Relaxed structures from a DFT study of interstitial Ga near the interface of amorphous HfO2 on amorphous InGaZn4O7

They can include metastable forms and reference structures, such as a clean host or a free molecule. Learned potentials proposed many of the starting structures, and made any amorphous part.

A periodic cell (Ga12Hf40In11O157Zn44, charge +3), relaxed in r2SCAN:
264
Lattice="11 0 0 0 11 0 0 0 26.5684" pbc="T T T"
O 4.342 8.603 0.248
O 10.895 7.13 0.622
O 2.886 6.549 0.678
In 1.472 2.517 0.784
O 6.788 8.984 0.819
Zn 2.426 8.451 0.925
O 9.661 9.486 0.909
Zn 7.164 7.083 1.006
Zn 0.071 10.825 1.008
O 6.099 5.468 1.246
Zn 5.913 1.754 1.304
O 1.282 4.471 1.419
O 5.11 10.965 1.5
O 1.722 10.002 1.625
In 7.944 10.525 1.576
Zn 4.372 6.124 1.899
O 10.853 1.585 2.011
Zn 3.273 0.039 2.119
Zn 9.974 7.954 2.212
O 7.786 1.44 2.33
O 2.617 1.861 2.43
Zn 5.47 9.232 2.387
Zn 6.928 4.268 2.53
O 5.432 3.124 2.571
O 8.875 4.073 2.698
Ga 9.303 2.311 2.782
O 8.163 7.139 2.867
Zn 1.451 5.202 3.128
O 5.172 7.499 3.08
In 3.729 3.23 3.644
O 3.407 5.492 3.56
O 0.06 6.503 3.632
O 7.051 9.999 3.588
Zn 1.004 1.856 3.663
O 10.218 9.166 3.948
O 4.028 10.542 3.958
In 9.1 5.628 4.065
Ga 6.544 6.978 4.199
Zn 5.789 0.34 4.321
O 1.713 3.559 4.377
O 6.905 5.117 4.403
O 9.99 1.898 4.531
O 2.253 8.281 4.504
Ga 0.428 7.959 4.717
Zn 10.253 10.975 4.745
Zn 8.267 9.089 4.792
Ga 3.491 6.848 4.852
O 1.307 0.291 5.062
O 5.029 2.198 5.057
Ga 2.768 10.001 5.109
Zn 6.245 3.648 5.476
O 7.934 7.324 5.615
O 5.115 7.362 5.635
Zn 1.006 4.673 5.848
O 9.956 5.009 5.879
Zn 9.562 3.048 6.137
O 8.929 10.446 6.123
O 2.391 6.043 6.246
O 6.011 10.882 6.334
O 0.054 7.902 6.523
Ga 1.217 1.39 6.603
O 7.739 2.5 6.723
Zn 4.697 1.366 6.751
Zn 5.262 9.087 6.811
O 3.287 9.483 6.837
Ga 7.671 0.566 6.926
O 0.479 3.047 6.886
Zn 6.347 6.482 6.95
O 5.389 4.651 6.995
In 9.439 6.609 7.347
O 2.872 1.132 7.363
Zn 10.322 9.602 7.445
O 0.035 0.426 7.637
Zn 3.64 5.23 7.596
Zn 1.871 7.608 7.654
O 7.7 5.555 8.142
O 6.144 8.057 8.238
Ga 2.682 10.469 8.435
O 5.244 2.034 8.505
In 6.624 3.641 8.467
O 7.655 0.253 8.721
Zn 0.628 3.905 8.709
O 10.753 5.633 8.695
O 9.357 8.407 8.698
O 1.316 9.203 8.705
O 3.36 6.871 8.78
O 2.59 4.128 8.929
Zn 3.324 2.348 9.221
Ga 0.235 0.966 9.401
Zn 5.749 0.524 9.624
Zn 4.564 8.256 9.622
O 4.197 10.211 9.561
O 2.042 0.785 9.784
O 10.658 2.631 9.794
In 6.799 6.426 9.862
In 7.793 9.389 9.858
O 5.338 4.928 10.084
O 10.069 10.927 10.326
Zn 8.294 1.39 10.443
O 7.4 3.165 10.432
In 0.002 9.014 10.385
In 3.258 5.554 10.478
Ga 10.386 5.949 10.46
O 6.27 8.166 10.841
O 4.084 2.114 11.035
O 8.559 6.136 10.955
O 0.673 7.146 10.966
O 6.953 0.04 11.098
Zn 5.586 3.359 11.399
In 3.349 0.02 11.523
O 3.823 7.345 11.542
O 9.075 8.893 11.519
Zn 8.541 4.266 11.659
O 10.556 4.577 11.701
Zn 10.812 2.637 11.76
O 1.573 9.861 11.886
Zn 2.113 8.02 12.142
O 2.435 4.7 12.189
O 9.119 1.641 12.304
Zn 9.476 10.689 12.268
Zn 2.775 2.691 12.43
Zn 8.386 7.446 12.602
Ga 5.221 8.047 12.598
O 4.779 9.838 12.584
O 1.046 1.846 12.959
Zn 6.448 10.835 12.963
Zn 0.606 5.467 13.126
O 5.17 4.002 13.204
O 6.59 7.013 13.331
O 3.72 0.98 13.442
O 8.231 4.12 13.553
O 1.48 7.146 13.713
Zn 1.075 10.886 13.707
O 6.581 1.638 13.813
Zn 3.525 4.977 13.828
Ga 8.312 2.297 13.901
Zn 6.533 5.099 13.936
O 9.63 6.67 13.889
O 10.248 9.986 13.881
O 7.22 9.561 14.243
Zn 10.81 8.143 14.334
O 2.939 3.163 14.447
O 10.942 4.279 14.635
O 4.546 8.137 14.581
Zn 4.088 10.284 14.571
Hf 4.825 2.22 14.708
O 2.222 9.713 14.851
Hf 1.103 2.67 15.007
O 9.376 1.54 15.195
Hf 9.295 5.264 15.356
Hf 2.606 7.713 15.404
Hf 8.778 10.305 15.383
O 3.067 5.746 15.512
Hf 6.536 7.838 15.514
O 1.012 0.824 15.595
O 7.273 5.895 15.582
O 4.769 0.652 16
O 5.059 3.756 16.058
O 0.674 7.887 16.135
O 8.485 8.333 16.115
O 8.187 3.751 16.206
O 7.551 0.447 16.524
O 10.295 9.962 16.612
O 1.783 3.297 16.822
Hf 1.35 10.262 16.881
O 5.382 6.567 16.989
O 5.869 9.09 16.967
O 9.819 6.009 17.142
Hf 8.728 2.066 17.22
Hf 3.343 4.608 17.192
O 2.937 8.764 17.154
Hf 6.579 4.698 17.359
Hf 10.136 8.012 17.477
Hf 5.85 0.049 17.655
O 1.948 0.691 18.096
O 10.214 3.493 18.075
Hf 4.481 7.898 18.182
O 10.143 0.999 18.283
O 7.219 2.84 18.31
O 2.973 6.231 18.365
Hf 0.879 2.285 18.515
O 4.875 4.261 18.519
O 0.382 9.353 18.636
O 7.657 5.788 18.72
O 8.767 8.642 18.923
O 7.472 0.258 18.997
O 4.732 9.858 18.95
O 5.075 1.476 19.201
O 2.296 3.8 19.205
Hf 9.527 5.096 19.182
O 0.257 6.822 19.335
Hf 9.334 10.592 19.561
O 5.607 7.402 19.846
Hf 4.158 3.21 20.097
Hf 1.815 5.66 20.105
Hf 7.168 1.964 20.292
Hf 7.632 7.689 20.296
O 8.604 3.616 20.381
Hf 1.037 8.745 20.399
O 0.578 1.984 20.512
Hf 4.318 10.951 20.532
O 2.361 10.285 20.569
O 2.702 7.538 20.672
O 8.941 1.099 20.844
O 10.9 4.661 20.759
O 8.931 6.382 20.932
O 5.872 3.394 21.101
O 10.833 10.312 21.051
O 3.289 1.649 21.158
O 3.523 4.96 21.232
O 8.308 9.5 21.293
O 6.125 0.495 21.425
Hf 9.957 2.72 21.566
Hf 4.643 7.359 21.679
Hf 1.535 0.707 21.808
O 4.672 9.425 21.87
O 10.897 7.941 22.101
O 6.671 7.965 22.173
O 1.361 5.914 22.361
Hf 10.173 5.865 22.447
O 7.82 2.503 22.68
O 5.687 5.868 22.678
Hf 6.526 10.021 22.709
Hf 9.834 9.849 22.849
O 1.657 3.211 22.906
O 10.793 1.108 22.96
Hf 6.498 4.043 22.951
O 1.556 9.681 23
O 10.244 3.91 23.215
Hf 2.886 4.619 23.164
O 8.233 5.459 23.426
O 3.528 7.368 23.388
Hf 1.486 7.678 23.492
O 4.579 3.439 23.603
O 8.22 10.842 23.59
O 2.355 0.963 23.73
O 8.775 8.25 23.813
Hf 7.071 7.04 24.076
O 5.664 0.535 24.227
Hf 0.457 2.483 24.461
O 5.897 8.803 24.529
Hf 7.72 1.502 24.63
O 10.929 6.709 24.552
Hf 4.01 1.838 24.801
O 10.716 9.665 24.765
Zn 9.066 4.147 24.906
O 2.458 5.719 24.874
Hf 1.755 10.453 24.936
O 7.109 3.551 24.957
O 9.485 2.091 25.132
O 5.559 6.093 25.269
Hf 3.943 7.197 25.434
O 2.087 8.442 25.359
O 2.337 2.926 25.492
O 10.925 4.12 25.735
Hf 9.783 8.082 25.66
O 3.58 10.985 25.765
O 8.154 6.931 25.91
O 0.771 0.896 26.029
Hf 5.502 10.171 26.034
Zn 5.803 4.345 26.214
O 7.165 0.469 26.355
O 4.984 2.579 26.359
Hf 1.023 5.664 26.366

A periodic cell (Ga12Hf40In11O157Zn44, charge +3), relaxed in r2SCAN:
264
Lattice="11 0 0 0 11 0 0 0 26.5684" pbc="T T T"
O 4.293 8.637 0.267
Zn 6.833 7.107 0.562
O 10.923 7.152 0.617
O 2.866 6.594 0.666
In 1.453 2.536 0.805
Zn 2.375 8.472 0.939
O 6.711 8.982 0.866
O 9.637 9.485 0.894
Zn 0.028 10.854 1.013
Zn 5.911 1.754 1.302
O 1.319 4.505 1.438
O 5.089 10.989 1.477
O 1.702 10.051 1.589
In 7.926 10.513 1.605
O 6.163 5.779 1.776
O 10.86 1.612 2.018
Zn 4.209 6.175 1.951
Zn 3.253 0.067 2.127
Zn 10.044 7.961 2.23
O 7.8 1.483 2.321
O 2.632 1.889 2.435
O 5.387 3.244 2.411
Zn 5.408 9.308 2.509
Zn 7.013 4.11 2.586
Ga 9.332 2.316 2.85
O 8.897 4.094 2.877
O 8.27 7.28 3.05
Zn 1.44 5.178 3.196
O 4.935 7.614 3.295
Ga 6.534 6.708 3.395
O 3.421 5.474 3.622
O 0.088 6.518 3.646
O 7.089 9.993 3.589
Zn 1.035 1.844 3.697
In 3.761 3.253 3.651
O 10.301 9.159 3.924
O 4.074 10.539 3.935
In 9.138 5.718 4.267
Zn 5.848 0.323 4.361
O 1.749 3.545 4.41
O 6.91 5.199 4.501
O 2.321 8.295 4.49
O 10.045 1.855 4.556
Ga 0.506 7.966 4.736
Zn 8.288 8.905 4.739
Zn 10.274 10.926 4.756
Ga 3.63 6.915 4.869
O 5.094 2.169 4.969
O 1.363 0.282 5.063
Ga 2.826 9.998 5.122
Zn 6.357 3.55 5.494
O 8.311 7.237 5.792
Zn 1.127 4.674 5.932
O 10.098 4.963 5.949
O 5.066 7.345 5.955
O 8.935 10.382 6.092
Zn 9.657 3.04 6.168
O 2.464 6.084 6.283
O 6.051 10.903 6.344
Zn 6.605 6.284 6.477
O 0.196 7.951 6.545
Ga 1.266 1.37 6.61
O 7.796 2.492 6.646
Zn 4.742 1.396 6.727
Zn 5.384 9.066 6.814
Ga 7.736 0.557 6.907
O 0.559 3.022 6.927
O 5.432 4.557 6.93
O 3.335 9.505 6.854
O 2.93 1.152 7.357
In 9.557 6.635 7.416
Zn 10.35 9.596 7.406
O 0.081 0.404 7.641
Zn 3.781 5.331 7.584
Zn 2.026 7.697 7.611
O 7.691 5.567 8.067
O 6.412 8.36 8.364
Ga 2.72 10.504 8.441
O 5.28 2.053 8.481
In 6.635 3.675 8.477
O 7.749 0.334 8.713
Zn 0.703 3.909 8.744
O 9.483 8.435 8.744
O 10.771 5.604 8.767
O 1.425 9.199 8.764
O 2.663 4.183 8.892
O 3.494 6.949 8.875
Zn 3.364 2.389 9.208
Ga 0.26 0.968 9.406
Zn 4.691 8.379 9.483
Zn 5.778 0.58 9.619
O 4.232 10.275 9.565
In 6.786 6.475 9.733
O 2.07 0.821 9.782
O 10.701 2.637 9.806
In 7.777 9.391 9.775
O 5.366 4.92 10.035
Zn 8.317 1.389 10.418
O 7.41 3.157 10.432
In 0.011 8.997 10.355
O 10.127 10.921 10.355
In 3.303 5.546 10.487
Ga 10.356 5.947 10.507
O 8.505 6.154 10.923
O 6.075 8.041 10.891
O 4.118 2.106 11.023
O 0.634 7.147 11.038
O 6.95 0.007 11.064
Zn 5.606 3.366 11.383
In 3.347 0.017 11.51
O 8.986 8.896 11.488
Zn 8.476 4.298 11.669
O 10.473 4.574 11.748
Zn 10.809 2.646 11.77
O 1.606 9.821 11.894
O 2.315 4.596 12.089
O 3.738 6.91 12.114
Zn 2.103 7.987 12.189
Zn 9.437 10.665 12.237
O 9.112 1.632 12.284
Zn 2.78 2.678 12.413
Zn 8.327 7.447 12.579
Ga 5.178 7.983 12.619
O 4.721 9.779 12.573
Zn 6.404 10.794 12.916
O 1.04 1.843 12.982
Zn 0.601 5.452 13.115
O 5.161 4.025 13.167
O 3.709 0.982 13.439
O 6.57 7.036 13.419
O 8.2 4.124 13.579
Zn 3.518 5.146 13.608
Zn 1.052 10.901 13.695
O 6.551 1.625 13.755
O 1.391 7.146 13.769
Ga 8.28 2.288 13.85
O 9.558 6.686 13.899
O 10.224 10 13.866
Zn 6.499 5.103 13.977
Zn 10.753 8.151 14.323
O 7.176 9.591 14.257
O 2.972 3.236 14.428
Zn 4.079 10.292 14.581
Hf 4.822 2.248 14.668
O 10.946 4.29 14.661
O 4.528 8.231 14.692
O 2.184 9.755 14.873
Hf 1.154 2.714 14.993
O 9.305 1.534 15.176
Hf 9.285 5.276 15.351
O 3.117 5.79 15.412
Hf 2.577 7.745 15.405
Hf 8.741 10.346 15.353
Hf 6.509 7.851 15.525
O 0.979 0.889 15.63
O 7.262 5.908 15.625
O 4.762 0.69 15.999
O 5.123 3.781 16.025
O 8.46 8.365 16.11
O 8.196 3.778 16.24
O 0.642 7.952 16.153
O 7.524 0.461 16.54
O 10.244 10.017 16.609
O 1.834 3.339 16.837
Hf 1.305 10.289 16.869
O 5.344 6.552 17.012
O 5.864 9.087 17.015
Hf 3.398 4.65 17.067
Hf 8.72 2.072 17.201
O 9.805 6.037 17.152
O 2.892 8.771 17.184
Hf 6.582 4.712 17.364
Hf 10.075 8.054 17.438
Hf 5.827 0.05 17.645
O 1.933 0.695 18.111
O 10.225 3.513 18.081
Hf 4.441 7.908 18.19
O 10.127 1.029 18.293
O 7.222 2.844 18.32
O 2.945 6.201 18.315
Hf 0.893 2.308 18.506
O 4.854 4.248 18.49
O 0.31 9.386 18.639
O 7.648 5.822 18.751
O 8.734 8.656 18.921
O 7.452 0.253 19.007
O 4.705 9.863 18.961
O 5.062 1.481 19.218
Hf 9.526 5.103 19.175
O 2.272 3.769 19.292
O 0.284 6.844 19.379
Hf 9.331 10.601 19.536
O 5.58 7.38 19.853
Hf 4.146 3.206 20.065
Hf 1.848 5.67 20.065
Hf 7.161 1.958 20.274
Hf 7.613 7.663 20.256
O 8.587 3.627 20.398
Hf 1.013 8.725 20.365
O 0.566 1.979 20.515
Hf 4.301 10.944 20.539
O 2.729 7.561 20.606
O 2.347 10.272 20.559
O 8.93 1.095 20.841
O 10.895 4.66 20.756
O 8.945 6.398 20.914
O 10.819 10.305 21.044
O 5.865 3.412 21.09
O 3.282 1.641 21.183
O 3.583 5.041 21.218
O 8.28 9.497 21.308
O 6.122 0.482 21.428
Hf 9.95 2.709 21.558
Hf 4.626 7.342 21.682
Hf 1.514 0.684 21.783
O 4.67 9.408 21.873
O 10.87 7.956 22.105
O 6.659 7.914 22.157
O 1.373 5.95 22.349
Hf 10.201 5.847 22.397
O 7.809 2.477 22.69
Hf 6.524 10.008 22.682
Hf 9.804 9.852 22.822
Hf 6.538 4.038 22.907
O 5.593 5.884 22.913
O 10.781 1.122 22.95
O 1.711 3.284 22.96
O 1.55 9.703 23.003
O 10.249 3.909 23.214
Hf 2.941 4.693 23.15
O 8.209 5.445 23.342
O 3.472 7.404 23.369
Hf 1.443 7.71 23.492
O 4.616 3.456 23.642
O 8.203 10.834 23.603
O 2.289 0.984 23.731
O 8.727 8.262 23.822
Hf 7.094 7.021 24.046
O 5.652 0.477 24.219
Hf 0.479 2.49 24.452
Hf 7.713 1.492 24.639
O 10.93 6.702 24.561
O 5.801 8.684 24.589
Hf 3.961 1.807 24.737
O 10.707 9.629 24.74
O 7.118 3.576 24.937
Zn 9.083 4.14 24.904
O 2.525 5.714 24.901
Hf 1.716 10.459 24.946
O 9.473 2.101 25.12
Hf 3.951 7.281 25.404
O 2.076 8.445 25.362
O 2.356 2.89 25.531
O 5.593 6.115 25.629
O 10.951 4.112 25.746
Hf 9.788 8.075 25.671
O 3.555 10.979 25.732
O 8.204 6.84 25.854
O 0.733 0.902 26.021
Zn 5.584 4.241 25.961
Hf 5.47 10.185 26.048
O 4.988 2.5 26.31
O 7.164 0.444 26.363
Hf 1.046 5.67 26.368

A periodic cell (Ga12Hf40In11O157Zn44, charge +3), relaxed in HSE06:
264
Lattice="11 0 0 0 11 0 0 0 26.5684" pbc="T T T"
O 4.266 8.662 0.16
O 2.858 6.545 0.616
O 10.96 7.143 0.586
In 1.24 2.509 0.811
O 6.743 8.899 0.774
Zn 2.249 8.393 0.871
O 9.634 9.415 0.908
Zn 7.205 6.942 0.982
Zn 0.021 10.793 1.099
Zn 5.538 1.744 1.329
O 6.01 5.384 1.284
O 1.234 4.478 1.377
In 7.902 10.416 1.476
O 5.049 10.892 1.498
O 1.701 9.98 1.632
Zn 4.253 6.004 1.88
Zn 5.156 8.994 1.966
O 10.604 1.532 2.072
Zn 3.205 0.036 2.23
Zn 9.962 7.848 2.241
O 2.462 1.846 2.399
Zn 6.742 4.244 2.669
O 5.407 2.881 2.837
O 8.197 7.008 2.769
O 7.727 0.802 2.978
O 4.82 7.503 3.041
Ga 9.081 2.082 3.092
O 8.607 3.833 3.051
Zn 1.31 5.225 3.093
O 3.318 5.447 3.54
In 3.527 3.223 3.633
O 10.975 6.534 3.631
Zn 0.852 1.877 3.68
O 6.922 9.176 3.914
Ga 6.432 7.348 4.017
O 10.266 9.156 3.991
O 4.083 10.768 4.046
Zn 6.07 10.954 4.102
In 8.954 5.617 4.219
O 1.499 3.616 4.263
O 6.686 5.446 4.308
O 2.292 8.346 4.467
O 10.025 1.812 4.694
Ga 3.57 6.926 4.731
Ga 0.485 7.945 4.722
Zn 10.353 10.908 4.878
Zn 8.49 8.934 5.021
O 1.377 0.318 5.085
Ga 2.829 10.049 5.122
Zn 5.646 4.35 5.42
O 4.348 3.02 5.5
O 5.193 7.477 5.582
Zn 1.12 4.703 5.847
O 8.248 7.151 5.788
O 10.057 4.981 5.9
O 6.122 0.13 6.13
O 2.521 6.097 6.209
O 9.001 10.399 6.219
Zn 9.725 3.057 6.262
O 0.198 7.908 6.537
Ga 1.355 1.411 6.634
Zn 4.788 1.542 6.608
Zn 5.363 9.274 6.621
O 3.356 9.473 6.824
Ga 7.778 0.606 6.949
O 0.676 3.078 6.923
O 8.012 2.47 6.958
Zn 6.585 6.715 6.989
O 5.554 4.974 7.229
O 3.003 1.092 7.363
In 9.601 6.581 7.41
Zn 10.477 9.591 7.502
O 0.14 0.454 7.636
Zn 3.698 5.301 7.634
Zn 2.038 7.696 7.595
O 6.33 8.397 8.083
O 7.83 5.614 8.29
O 5.366 2.101 8.439
In 6.83 3.633 8.369
Ga 2.759 10.494 8.44
O 7.665 0.197 8.716
O 9.486 8.4 8.734
O 1.388 9.233 8.71
Zn 0.758 3.899 8.76
O 10.836 5.598 8.778
O 3.449 6.935 8.857
O 2.709 4.162 8.962
Zn 3.462 2.368 9.189
Zn 4.746 8.307 9.35
Ga 0.322 0.956 9.41
O 4.268 10.222 9.544
Zn 5.794 0.558 9.577
In 7.774 9.313 9.748
O 2.125 0.801 9.784
O 10.767 2.62 9.81
In 6.874 6.229 10.033
O 5.347 4.893 10.234
O 10.153 10.923 10.332
Zn 8.311 1.348 10.422
O 7.473 3.164 10.412
In 0.014 8.995 10.363
In 3.336 5.555 10.528
Ga 10.436 5.922 10.525
O 6.199 8.037 10.72
O 4.17 2.039 11.018
O 0.663 7.17 11.027
O 8.63 6.097 11.079
O 6.982 10.992 11.072
Zn 5.649 3.293 11.398
O 9.019 8.885 11.462
In 3.4 10.982 11.497
Zn 8.627 4.187 11.694
O 10.612 4.539 11.745
Zn 10.874 2.593 11.761
O 3.784 7.079 11.909
O 1.63 9.846 11.883
O 2.434 4.607 12.17
Zn 2.12 8.007 12.184
Zn 9.447 10.652 12.223
O 9.147 1.635 12.293
Zn 2.844 2.641 12.422
Ga 5.238 7.997 12.537
O 4.794 9.768 12.542
Zn 8.429 7.471 12.637
Zn 6.442 10.803 12.923
O 1.1 1.818 12.978
O 5.224 3.958 13.222
Zn 0.68 5.416 13.158
O 6.601 7.03 13.329
O 3.795 0.945 13.432
O 8.263 4.096 13.59
Zn 3.573 4.986 13.749
Zn 1.075 10.863 13.687
O 6.61 1.597 13.805
O 1.447 7.135 13.762
Ga 8.326 2.267 13.88
Zn 6.569 5.1 13.926
O 10.228 9.981 13.858
O 9.608 6.685 13.96
O 7.22 9.564 14.255
Zn 10.814 8.145 14.363
O 2.995 3.145 14.46
Zn 4.098 10.256 14.579
Hf 4.865 2.207 14.702
O 10.97 4.262 14.674
O 4.557 8.194 14.674
O 2.209 9.706 14.861
Hf 1.154 2.659 14.993
O 9.343 1.529 15.211
Hf 9.307 5.25 15.368
Hf 2.613 7.707 15.407
Hf 8.77 10.322 15.377
O 3.108 5.742 15.463
Hf 6.532 7.849 15.51
O 1.008 0.831 15.604
O 7.276 5.903 15.587
O 4.786 0.65 16.013
O 5.099 3.749 16.07
O 8.476 8.358 16.133
O 0.684 7.911 16.175
O 8.181 3.772 16.251
O 7.551 0.439 16.557
O 10.291 9.972 16.594
O 1.804 3.291 16.825
Hf 1.339 10.253 16.867
O 5.381 6.55 17
O 5.888 9.073 17.01
Hf 3.365 4.598 17.134
Hf 8.714 2.07 17.224
O 9.809 6.017 17.167
O 2.93 8.763 17.167
Hf 6.566 4.708 17.354
Hf 10.107 8.033 17.46
Hf 5.846 0.034 17.661
O 1.929 0.678 18.101
O 10.214 3.487 18.078
Hf 4.476 7.906 18.168
O 10.117 1.004 18.296
O 7.212 2.841 18.327
O 2.952 6.207 18.318
Hf 0.881 2.278 18.502
O 4.858 4.252 18.512
O 0.335 9.377 18.636
O 7.644 5.829 18.76
O 8.758 8.645 18.938
O 7.449 0.252 19.025
O 4.718 9.855 18.96
O 5.059 1.469 19.22
O 2.285 3.775 19.214
Hf 9.512 5.077 19.18
O 0.279 6.856 19.366
Hf 9.32 10.597 19.56
O 5.578 7.378 19.837
Hf 1.832 5.672 20.044
Hf 4.137 3.195 20.072
Hf 7.614 7.619 20.234
Hf 7.145 1.957 20.294
O 8.586 3.612 20.389
Hf 1.012 8.733 20.371
O 0.57 1.97 20.509
Hf 4.306 10.943 20.542
O 2.705 7.544 20.633
O 2.35 10.269 20.592
O 10.895 4.653 20.733
O 8.919 1.097 20.854
O 8.949 6.373 20.916
O 5.843 3.394 21.101
O 10.815 10.303 21.05
O 3.272 1.634 21.177
O 3.519 4.981 21.193
O 8.284 9.495 21.314
O 6.106 0.488 21.441
Hf 9.955 2.708 21.541
Hf 4.625 7.354 21.661
Hf 1.514 0.691 21.805
O 4.695 9.403 21.855
O 6.676 7.897 22.127
O 10.875 7.963 22.104
O 1.346 5.946 22.328
Hf 10.185 5.848 22.409
Hf 6.584 9.957 22.628
O 7.768 2.495 22.697
O 5.607 5.869 22.745
Hf 9.815 9.852 22.845
O 10.76 1.113 22.943
O 1.643 3.253 22.933
Hf 6.455 4.044 22.939
O 1.527 9.717 23.023
Hf 2.876 4.658 23.108
O 10.218 3.908 23.188
O 8.185 5.45 23.392
O 3.49 7.406 23.374
Hf 1.452 7.706 23.473
O 4.529 3.46 23.621
O 8.185 10.831 23.614
O 2.255 1.005 23.767
O 8.746 8.254 23.824
Hf 7.061 7.036 24.069
O 5.625 0.636 24.309
Hf 0.415 2.489 24.445
O 10.919 6.694 24.524
O 5.936 8.867 24.472
Hf 7.673 1.517 24.6
Hf 3.899 1.899 24.822
O 2.455 5.712 24.836
O 10.688 9.645 24.761
O 7.046 3.555 24.949
Zn 9.014 4.153 24.871
Hf 1.698 10.471 24.962
O 9.437 2.106 25.107
O 5.561 6.175 25.328
O 2.039 8.448 25.344
Hf 3.894 7.201 25.405
O 2.221 2.916 25.56
Hf 9.782 8.055 25.65
O 3.543 0.019 25.738
O 10.849 4.118 25.725
O 8.18 6.859 25.891
Hf 5.467 10.236 25.938
O 0.679 0.869 26.075
Zn 5.765 4.371 26.181
Hf 1.007 5.629 26.305
O 7.116 0.534 26.439
O 4.833 2.675 26.406
